Computed values

## diamond cubic elemental silicon (No. 227), substitutional Li (Li_Si)
HSE06 results
highest stable charge: 1 e